[DFT-PBEsol] tetragonal LuSb2O4Cl [#123]: minimum optical phonon frequency ω_min at the Γ point (imaginary modes negative) = 75.10 1/cm
[DFT-HSE06] TaNbCo2Si2 [P-4m2]: maximum phonon frequency at Γ (simulation cell) = 393.1 1/cm, energy of mixing ΔE_mix (reference states: NbCoSi and TaCoSi, both in space group F-43m) = -0.337 meV per atom